Simulation summary

With DFT (r2SCAN), we obtain for Ti$_{2}$Ni$_{9}$Ir (C2/m, #12) a net magnetic moment μ of 0.18 μ_B/atom.